* Zr solute diffusion in the bcc Mo lattice: r²SCAN (remark: this method missed its lab check) relative energy of substitutional Zr, referenced to the most stable Zr state there 0.00 eV, ΔE(Zr_Mo–V_Mo) vs. the lowest-energy Zr configuration there 2.87 eV